Simulation summary

Within ωB97X-D3(BJ), the product complex for the gas-phase abstraction reaction RuOF4 + GeH3 → RuOF3 + GeH3F (doublet) is found to have an entropy relative to the separated reactants at 298 K and 1 bar of -122.8 J/(mol K), a Hirshfeld charge of the first reactant fragment of -0.35 e and a sum of atomic spin populations over the first reactant of 1.00.
The band of the O-H stretch of hydrogen-bonded OH bonded to two Al and Ru (the lower in wavenumber of 2 such; one mode per cell) at the reacting site after the step O-H* + Ru(EtCp)2 → O-Ru(EtCp)* + EtCpH on surface-hydroxylated α-Al2O3(0001) with bridge-bonded OH at an areal density of 15.3 nm⁻² (1.4 nm² cell) was studied in r2SCAN+rVV10 (remark: not checked against measurements; the product may have lower forms), where its per-cell infrared absorption intensity for light polarized normal to the surface equals 8.2 km/mol.
Within r2SCAN+rVV10//rev-vdW-DF2, Ni(iPr-amd)2 adsorbed on Ni/Si-terminated NiSi(111) precovered with 3.9 CH3 per nm² (1.54 nm² cell, iPr-amd: N,N'-diisopropylacetamidinate) (remark: the same calculation in rev-vdW-DF2 missed its lab check on clean surfaces; an adsorbed state may be short-lived) is found to have an adsorption energy (negative values indicate binding) of -1.17 eV.
Within DFT (PBEsol), the band of the O-H stretch of hydrogen-bonded OH bonded to Si (the higher in wavenumber of 2 such; one mode per cell) at the reacting site after the step O-HfCl3* + HCOOH → O-HfCl2(O2CH)* + HCl (earlier: HfCl4 binds at O-H and loses Cl as HCl) on α-cristobalite SiO2(101) with a single-silanol density of 4.9 nm⁻² (1.6 nm² cell) (remark: not checked against measurements; another conformer than in r2SCAN+rVV10; the product may have lower forms; rough, from few k-points) is found to have an infrared band strength per cell, summed over the two in-plane axes of 450 km/mol.
Within PBE0-D3(BJ)//ωB97X-D3(BJ), the WH2(O)2···AlH2Cl product complex formed by gas-phase ligand exchange between WH(O)2Cl and AlH3 (singlet) (remark: not checked against measurements) is found to have a ΔH(298 K) relative to separated reactants of -162.3 kJ mol⁻¹.
The (V_{O} + Na_{Mg}) complex in magnesia (space group Fm-3m) (charge 0, spin 1/2, about C4v symmetry, nucleus: O with 6 Mg at 2.09 to 2.11 Å, 4.66 Å from the atom with the most spin, mean of 4 alike) was studied in r2SCAN on HSE06 geometries (remark: in a test radical the isotropic part was over 25% off the all-electron value), where its isotropic hyperfine interaction with the oxygen-17 nucleus equals -1.40 MHz and its uniaxial hyperfine constant b of the oxygen-17 nucleus (A∥ = a + 2b) equals -0.17 MHz.
A surface Zr atom (bonded to 6 O, and to F of the adsorbate; 1.1 Å below the adsorbate-free surface's top heavy atom) beside intact adsorbed CHF3 on ZrO2(-111) (monoclinic, clean surface) (coverage 0.75 per nm²) was studied in r2SCAN ΔSCF on r2SCAN+rVV10 geometries (remark: its lab check passed, but had no case like this; less sure for a transition metal in a compound), where its ΔBE(Zr 3d5/2) vs. the substrate peak equals 0.21 eV, its initial-state part of BE(Zr 3d5/2) − BE(substrate Zr 3d5/2) equals 0.15 eV and its final-state term of ΔEB(Zr 3d5/2) relative to the substrate peak equals 0.06 eV.
the gas-phase dissociation NbCl5(SMe2) → NbCl4(SMe2) + Cl was studied in ωB97M-V//ωB97X-D3(BJ) (remark: not checked against measurements), where its BDE at 0 K equals 2.71 eV.
Hf0.5Zr0.5O2 (Pca2₁) (clamped to the polar phase's (011) plane at +1% biaxial strain, in its own lowest orientation, one quasi-random Hf16Zr16O64 cell) was studied in r2SCAN meta-GGA (remark: not checked against measurements), where its film energy relative to the polar orthorhombic phase (Pca2_1) film equals 0.0 meV per formula unit.
The band of the bend of OH bonded to two Hf (the higher in wavenumber of 2 such; one mode per cell) at the reacting site before the step N-H* + SiMe3(NMe2) → N-SiMe3* + HNMe2 on amine-functionalized monoclinic HfO2(001) (3.8 bridging NH2 per nm², 3.8 bridging OH per nm²) (1.1 nm² cell) was studied in DFT (PBEsol) (remark: not checked against measurements), where its per-cell infrared absorption intensity for light polarized normal to the surface equals 0.1 km/mol.
Rh(MeCp)(chd) adsorbed on Rh(211) precovered with 7.3 CO per nm² (1.78 nm² cell, chd: 1,3-cyclohexadiene) was studied in RPBE//rev-vdW-DF2 (remark: the same calculation in rev-vdW-DF2 missed its lab check on clean surfaces; an adsorbate's ring lies on the surface, and has nearly left its metal), where its adsorption energy penalty vs. the clean surface (positive = weaker binding) equals 1.21 eV.
the Si(OH)2-Si bond along an edge of a ten-atom silicon cage with H caps, as on Si(100), under aqueous H2O2/HCl oxidation (3 further explicit waters, etchant at 1 mol/L, its parts already together, multistep oxidation) was studied in ωB97M-V/C-PCM//B3LYP-D4 (remark: this method missed its lab check; in ωB97M-V/SMD it lies below a neighboring minimum, so is no barrier from that side), where its ΔG‡(TS2, H transfer) measured from the separated reactants at 25 °C equals 53.0 kJ mol⁻¹.
The (Si_{Al} + Hf_{Al}) complex in w-aluminium nitride (charge -1, spin 1/2, about Cs symmetry, nucleus: Hf with 5 N at 2.00 to 2.93 Å and 1 Si at 2.58 Å, part of the defect and with the most spin) was studied in PBEsol on HSE06 geometries, where its spin density integrated over the atom's Voronoi cell equals 0.338 electrons.
Within r2SCAN+rVV10, a 3-atom Bi cluster on bare RuO2(110) (lowest form found, unreacted with the surface) (remark: this method missed its lab check; the slab's magnetism may be an artefact) is found to have a binding energy per atom relative to isolated adatoms (positive = bound) of 0.41 eV, an energy required to detach a single atom from the cluster onto the bare surface as an isolated adatom of 0.34 eV and a cohesive energy per atom of the adsorbed cluster, including its bonding to the surface, vs. free atoms (positive = bound) of 2.87 eV.
the aqueous oxidation of the Ge-Si bond of GeH(OH)2-SiH3 (a cluster model of SiGe) by H2O2 (3 further explicit waters, etchant at 1 mol/L, multistep oxidation) was studied in LC-ωPBE-D3(BJ)/SMD//B3LYP-D4 (remark: this method missed its lab check), where its Gibbs free energy of the first intermediate (bond intact) relative to the separated reactants at 25 °C equals 99.4 kJ mol⁻¹.
An O atom (bonded to 3 In and 1 Zn at 1.94 to 2.21 Å) in amorphous In-Zn oxide (In:Zn = 2:1) (defect-free, quenched sample 6) was studied in LAK on r2SCAN geometries (remark: such values missed their lab check; a learned potential made the glass), where its C_Q(¹⁷O) equals -2.03 MHz.
Within HSE06 on r2SCAN geometries, an O atom (bonded to 1 In and 3 Zn; 3.83 Å from the defect) at an O vacancy (charge +2; the missing O was bonded to 2 In, 1 Ga and 1 Zn; nearest metals Zn at 2.0 Å, Ga at 2.5 Å, In at 2.6 Å, In at 2.7 Å and Ga at 2.8 Å) in non-crystalline In–Ga–Zn oxide with [In]:[Ga]:[Zn] = 2:1:2 (remark: such values missed their lab check; a learned potential made the glass) is found to have a C_Q(¹⁷O) of 1.71 MHz.
Within vdW-DF2, CF on a distorted clean cubic TaN(100) surface (coverage 0.65 per nm², reacted: split into C (on N and Ta) and F (on Ta), 1 C-F bond opened) (remark: the same calculation in r2SCAN+rVV10 missed its lab check; the clean slab has a lower form in this method; the thin slab distorts; the surface is metastable, as it has a lower form; other products may be lower) is found to have a reactive adsorption energy relative to the gas-phase molecule (negative = exothermic) of -6.78 eV.
vacant O site in amorphous In–Si oxide (In:Si = 5:1) (mean over 8 sites with 2 In + 1 Si around the O site) was studied in HSE06 hybrid DFT (remark: a learned potential made the glass; not checked against measurements), where its lowest single-hop barrier, charge +2, vacancy moving equals 0.97 eV.
InGaZnO4 (R3m) with Ge on 4% of the Ga sites (4.9×10²⁰ cm⁻³) (crystal with Ga and Zn in separate layers, periodic array of neutral dopants, at the undoped r2SCAN lattice, no spin-orbit coupling) was studied in TASK on r2SCAN geometries (remark: the same calculation in HSE06 missed its lab check), where its EF − EV equals 3.321 eV, its absorption-edge blueshift equals 0.659 eV, its optical effective mass of electrons m*_opt equals 0.366 mₑ and its plasma energy Ep without background dielectric screening equals 1.36 eV.
The (V_{Ga} + Sn_{Ga}) complex in wurtzite gallium(III) nitride (space group P6_3mc) (in its lowest form at each charge) was studied in HSE06 hybrid DFT (remark: not checked against measurements), where its E(0/−) - E_VBM equals 1.56 eV, its pressure coefficient of the (0/-1) transition level relative to the valence band maximum equals -2 meV/GPa and its pressure coefficient of EC − ε(0/-1) equals 40 meV/GPa.
the vapor-phase conversion of GeCl4 and GeH4 into GeHCl3 and GeH3Cl by exchange of ligands was studied in CCSD(T)//ωB97X-D3(BJ) (remark: not checked against measurements), where its H(products) − H(reactants) at 298 K equals -4.9 kJ mol⁻¹.
Within collision-limit rate theory on PW6B95-D3(BJ)//ωB97X-D3(BJ), InCl3 + (CH3)3CNH2 → In((CH3)3CNH)Cl2 + HCl (protonolysis, gas phase) (remark: the same calculation in ωB97M-V missed its lab check on rates; no saddle was found, and the real rate may be far lower; the pair may be trapped as a complex) is found to have an upper bound on log10(k∞/cm³ molecule⁻¹ s⁻¹) at 100 °C of -22.0, an upper bound on log10(k∞/cm³ molecule⁻¹ s⁻¹) at 200 °C of -19.5, an upper bound on log10(k∞/cm³ molecule⁻¹ s⁻¹) at 300 °C of -17.9 and an upper bound on log10(k∞/cm³ molecule⁻¹ s⁻¹) at 400 °C of -16.7.
Within HSE06 on r2SCAN geometries, a Ga atom (bonded to 5 O; 2.55 Å from the defect) at interstitial H (charge -1; as a hydroxyl; nearest metals Ga at 2.3 Å, Ga at 2.5 Å, Ga at 2.5 Å, Ga at 2.6 Å and Ga at 2.7 Å) in non-crystalline In–Ga–Zn oxide with [In]:[Ga]:[Zn] = 1:4:1 (remark: such values missed their lab check; a learned potential made the glass; it may ionize in a larger cell; metals trap two of the electrons, and in HSE06 such forms are almost never as stable as charge +1) is found to have a NQCC C_Q for Ga-71 of -11.2 MHz.